{"compound": "tetragonal CeC2", "space_group": "I4/mmm", "method": "DFT-r2SCAN", "maximum local moment m_max [μB]": 0.73, "net magnetization [T]": 0.00, "magnitude of the spin polarisation P at the Fermi energy [%]": 0.00, "energetic preference for ferromagnetism over the lowest-lying alternative ordering [meV per magnetic atom]": -9, "lab value": "ordered moment = 1.74 μB (tetragonal, for Ce, 4.2 K)"}
{"compound": "CaDy3Mn4B16", "space_group": "Pm", "method": "DFT-r2SCAN", "remark": "4f moments left out", "maximum local moment m_max [μB]": 2.10, "net magnetization [T]": 0.01, "magnitude of the spin polarisation P at the Fermi energy [%]": 8, "energetic preference for ferromagnetism over the lowest-lying alternative ordering [meV per magnetic atom]": -28}
{"compound": "α-CuMoO4", "space_group": "P-1", "method": "r2SCAN+U", "remark": "the magnetic order is undecided", "maximum local moment m_max [μB]": 0.76, "net magnetization [T]": 0.14, "energetic preference for ferromagnetism over the lowest-lying alternative ordering [meV per magnetic atom]": 0.0}
{"compound": "Fe5TiO9", "space_group": "Cc", "method": "DFT-r2SCAN", "maximum local moment m_max [μB]": 3.77, "net magnetization [T]": 0.00, "energetic preference for ferromagnetism over the lowest-lying alternative ordering [meV per magnetic atom]": -235}
{"compound": "LiWO2", "space_group": "C2/c", "method": "r2SCAN+U", "maximum local moment m_max [μB]": 1.29, "net magnetization [T]": 0.00}
{"compound": "LaF2", "space_group": "P63/mmc", "method": "HSE06+D3", "maximum local moment m_max [μB]": 0.19, "net magnetization [T]": 0.00, "energetic preference for ferromagnetism over the lowest-lying alternative ordering [meV per magnetic atom]": -24}
{"compound": "KTiSb", "space_group": "P4/nmm", "method": "DFT-r2SCAN", "remark": "the magnetic order is undecided", "maximum local moment m_max [μB]": 1.48, "net magnetization [T]": 0.26, "magnitude of the spin polarisation P at the Fermi energy [%]": 99, "energetic preference for ferromagnetism over the lowest-lying alternative ordering [meV per magnetic atom]": 0.1}
{"compound": "Li2CuNi7TiO11", "space_group": "P1", "method": "DFT-r2SCAN", "maximum local moment m_max [μB]": 1.58, "net magnetization [T]": 0.00}